Simulation summary

We ran r2SCAN+rVV10 on Tl5PaS6 (C2/m) and found that its D(E_F) with spin-orbit interaction is 0.57 per eV per atom. We ran r2SCAN meta-GGA on Pd5PtAg4 (P4/mmm) and found that its D(E_F) with spin-orbit interaction is 0.64 per eV per atom. We ran r2SCAN meta-GGA on V2Co2Ir2ZnAl (P-4m2) and found that its D(E_F) with spin-orbit interaction is 0.68 per eV per atom and its cohesive energy including spin-orbit coupling is 5.04 eV atom⁻¹. We ran r2SCAN meta-GGA on CoPt2Cu (Cmmm) and found that its D(E_F) with spin-orbit interaction is 0.61 per eV per atom and its cohesive energy including spin-orbit coupling is 4.83 eV atom⁻¹. We ran r2SCAN meta-GGA on Ca3Ta3MoN8 (R-3m) and found that its D(E_F) with spin-orbit interaction is 0.24 per eV per atom. We ran r2SCAN+rVV10 on Tl3InNp2S6 (C2/m) and found that its D(E_F) with spin-orbit interaction is 0.20 per eV per atom. When MnAgAu4 (P4/mmm) is calculated with r2SCAN meta-GGA, the D(E_F) with spin-orbit interaction is 0.33 per eV per atom. When Sc2CuAu (P4/mmm) is calculated with r2SCAN meta-GGA, the D(E_F) with spin-orbit interaction is 0.65 per eV per atom. When La5Fe2Au (I4/mcm) is calculated with r2SCAN meta-GGA, the D(E_F) with spin-orbit interaction is 0.91 per eV per atom. When NpPN (Cmcm) is calculated with r2SCAN meta-GGA, the D(E_F) with spin-orbit interaction is 0.61 per eV per atom. When Ca3IrN3 (P63/m) is calculated with r2SCAN meta-GGA, the D(E_F) with spin-orbit interaction is 0.48 per eV per atom and the cohesive energy including spin-orbit coupling is 4.65 eV atom⁻¹. We ran r2SCAN meta-GGA on Mg3Au2Pb (P4/mmm) and found that its D(E_F) with spin-orbit interaction is 0.34 per eV per atom. When BaIr3Sn2 (P6/mmm) is calculated with r2SCAN meta-GGA, the D(E_F) with spin-orbit interaction is 0.35 per eV per atom. When Ca2Pt5InAl2 (P4/mbm) is calculated with r2SCAN meta-GGA, the D(E_F) with spin-orbit interaction is 0.35 per eV per atom. We ran r2SCAN meta-GGA on FePdSb4 (P2/m) and found that its D(E_F) with spin-orbit interaction is 0.22 per eV per atom. When RbIrOsO6 (Imma) is calculated with r2SCAN meta-GGA, the D(E_F) with spin-orbit interaction is 0.55 per eV per atom and the cohesive energy including spin-orbit coupling is 4.77 eV atom⁻¹. When Ca2NiSn3 (Cm) is calculated with r2SCAN meta-GGA, the D(E_F) with spin-orbit interaction is 0.58 per eV per atom. We ran r2SCAN+rVV10 on BaLa3Te4 (Cmmm) and found that its D(E_F) with spin-orbit interaction is 0.58 per eV per atom. When MgAuZn4 (Cmcm) is calculated with r2SCAN meta-GGA, the D(E_F) with spin-orbit interaction is 0.29 per eV per atom. We ran r2SCAN+rVV10 on Ag2MnV2Te6 (C2/m) and found that its D(E_F) with spin-orbit interaction is 0.36 per eV per atom. When Dy6CoTe2 (P-62m) is calculated with r2SCAN+rVV10 (remark: 4f levels left out), the D(E_F) with spin-orbit interaction is 0.75 per eV per atom. When Ag3AuTe2 (P-1) is calculated with r2SCAN+rVV10, the D(E_F) with spin-orbit interaction is 0.19 per eV per atom. When Sc2Hf2N3 (C2/m) is calculated with r2SCAN meta-GGA, the D(E_F) with spin-orbit interaction is 0.34 per eV per atom and the cohesive energy including spin-orbit coupling is 6.69 eV atom⁻¹. We ran r2SCAN meta-GGA on CrPt2Cu (P4/mmm) and found that its D(E_F) with spin-orbit interaction is 0.48 per eV per atom and its cohesive energy including spin-orbit coupling is 4.72 eV atom⁻¹. We ran r2SCAN meta-GGA on Hf4GaN2 (Cmcm) and found that its D(E_F) with spin-orbit interaction is 0.31 per eV per atom. When Ta2Se8I (I422) is calculated with r2SCAN+rVV10, the D(E_F) with spin-orbit interaction is 0.08 per eV per atom. When YAu2Ga2 (I4/mmm) is calculated with r2SCAN meta-GGA, the D(E_F) with spin-orbit interaction is 0.45 per eV per atom. When TaV2Co5 (I4/mmm) is calculated with r2SCAN meta-GGA, the D(E_F) with spin-orbit interaction is 0.74 per eV per atom and the cohesive energy including spin-orbit coupling is 5.07 eV atom⁻¹. We ran r2SCAN meta-GGA on Ca2AuP (Amm2) and found that its D(E_F) with spin-orbit interaction is 0.13 per eV per atom. When BaOs2Si2 (Fddd) is calculated with r2SCAN meta-GGA, the D(E_F) with spin-orbit interaction is 0.27 per eV per atom. We ran r2SCAN meta-GGA on Hf2MnAg (P4/mmm) and found that its D(E_F) with spin-orbit interaction is 0.61 per eV per atom. We ran r2SCAN meta-GGA on In2Ta3S6 (R32) and found that its D(E_F) with spin-orbit interaction is 0.24 per eV per atom.